Computed values

hafnon (HfSiO4), (B_Si–Si_Hf) defect complex, lowest-energy structure taken separately for each charge by DD-r2SCAN (remark: the supercell may bias an open shell's anisotropy; not checked against measurements) => rate of change of the formation energy with equibiaxial tensile strain in (001), charge -2, Fermi level at the top of the valence band 66 meV/%, rate of change of the formation energy with uniaxial-stress tensile strain along [100], q = -2, Fermi energy at the valence band edge, lowest value over orientations -15 meV/%, max ∂E_form/∂ε for [100] uniaxial stress, tension positive, maximum taken over orientations, charge state q = -2, εF = VBM 78 meV/%
amorphous indium gallium zinc oxide with an atomic ratio of In:Ga:Zn = 1:4:1, Zn atom (bonded to 4 O; 2.76 Å from the defect) at an O vacancy holding two H (charge +2; as one H on metal and a hydroxyl; the missing O was bonded to 1 In, 1 Ga and 1 Zn; nearest metals Ga at 2.1 Å, Zn at 2.2 Å, In at 2.7 Å, Ga at 2.8 Å and Zn at 3.1 Å) by HSE06 on r2SCAN geometries (remark: such values missed their lab check; a learned potential made the glass) => QCC C_Q for Zn-67 31.2 MHz
HfZrO4 (Pc, #7), (C_O–Sr_Hf) defect complex, orthorhombic (polar), (001) planes occupied alternately by Hf and Zr, defect charge -2, O site with CN = 4, C1 local symmetry by HSE06 at r2SCAN's lattice => C–O bond length at the defect 1.552 angstrom
hydroxylated m-HfO2(-111) with 2.3 terminal and 2.3 bridging OH groups per nm², band of the bend of OH bonded to two Hf (the highest in wavenumber of 3 such; one mode per cell) at the reacting site after the step O-H* + HfBr4 → O-HfBr3* + HBr, computational cell 1.3 nm² in area by r2SCAN+rVV10 (remark: not checked against measurements; the product may have lower forms) => IR intensity per cell with the field normal to the surface 0.7 km/mol
α-cristobalite SiO2(101) with 4.9 single silanols per nm², band of the C-H stretch of CH3 bonded to N (the higher in wavenumber of 2 such; 4 modes per cell) at the reacting site after the step O-SiMe3* + Sn(NMe2)4 → O-Sn(NMe2)3* + SiMe3(NMe2) (earlier: SiMe3(NMe2) binds at O-H and loses NMe2 as HNMe2), 1.6 nm² cell by r2SCAN+rVV10 (remark: such values missed their lab check in r2SCAN+rVV10; the product may have lower forms) => intensity-weighted band centre (harmonic) 3008 cm-1, anharmonicity-corrected wavenumber (Morse model) 2878 cm-1, ν̃_harm with H replaced by ²H 2222 cm-1
SiF4* → SiF3* + F* on Si-terminated tetragonal WSi2(112) with 14.5 preadsorbed Si atoms/nm², slab area 1.24 × 10⁻¹⁴ cm² per cell by harmonic transition-state theory on optB88-vdW//rev-vdW-DF2 (remark: the same calculation in rev-vdW-DF2 missed its lab check on clean surfaces' barriers; the barrier may be far too high, as the path may not begin at the reactant's lowest pose; the search may have missed a lower arrangement of the layer; DFT didn't follow the whole path) => common logarithm of the reaction probability per molecule striking the surface from the gas at 300 °C -6.3
amorphous indium gallium zinc oxide with an atomic ratio of In:Ga:Zn = 4:1:1, O atom (bonded to 2 In and 1 Ga at 1.85 to 2.17 Å), defect-free quenched configuration #7 by r2SCAN with semicore states (remark: such values missed their lab check; a learned potential made the glass) => nuclear quadrupole coupling constant C_Q of ¹⁷O 5.21 MHz
clean NiAl(110) surface, ordered monolayer of the phosphonic acid C6H2F5O3P (R-PO(OH)2 → RPO3H* + ½ H2, R = pentafluorophenyl) by r2SCAN+rVV10 on rev-vdW-DF2 geometries (remark: this kind of calculation missed its lab check) => surface coverage that minimizes the energy per molecule (out of 2.89, 3.46 and 4.33) 4.33 molecules/nm²
earliest intermediate of aqueous HF/H3O⁺ cleavage of the Si-N bond of the silicon nitride cluster SiF3-NHSi(NH2)3, 3 further explicit waters, etchant at 1 mol/L, its parts already together, associative path; at this point: adduct by ωB97M-V/SMD//B3LYP-D4 => Wiberg index of the scissile Si–N bond to the leaving group 0.72, charge of the central Si in Knizia's intrinsic atomic orbital scheme 2.02 e, IAO charge on the leaving N -1.19 e
4H-SiC, complex of a S-on-C substitution and a vanadium-on-Si substitution, 4H polytype, charge +1, spin 1, on the quasi-cubic site of C and the quasi-cubic site of Si, about C3v symmetry, nucleus: Si with 3 C at 1.84 to 1.85 Å and 1 S at 2.18 Å, 3.73 Å from the atom with the most spin, mean of 3 alike by r2SCAN on HSE06 geometries (remark: the isotropic part lacks core polarization) => ²⁹Si isotropic hyperfine coupling constant -8.69 MHz, axial spin-dipolar term b of the ²⁹Si A-tensor (A∥ = a_iso + 2b) -0.96 MHz
wurtzite AlN (P63mc), Ge on Al's site next to S on N's site, charge -2 by r2SCAN (remark: such values missed their lab check, which had only other elements) => initial-state Al 2p BE shift vs. pristine bulk (one atom at 3.5 Å from the defect center, lower-valued of 2 distinct environments there) -1.21 eV, initial-state Al 2p core-level binding energy shift relative to the pristine crystal for an atom 3.5 Å from the defect center (higher value of 2 inequivalent site types at that distance) -1.03 eV, Al 2p EB(defective) − EB(pristine) in the initial-state picture for an atom 3.6 Å from the defect centre -0.95 eV
C (Fd-3m, #227), Cr_C, charge -1, spin 1/2, about D2d symmetry, nucleus: C with 4 C at 1.54 to 1.56 Å, 2.96 Å from the atom with the most spin, mean of 4 alike by HSE06 => isotropic HFCC for ¹³C 0.00 MHz, dipolar part of the ¹³C hyperfine interaction, (A∥ − A_iso)/2 0.87 MHz, Voronoi spin population of the atom 0.001 electrons, l = 1 component of the spin population in the atom's PAW sphere -0.001 electrons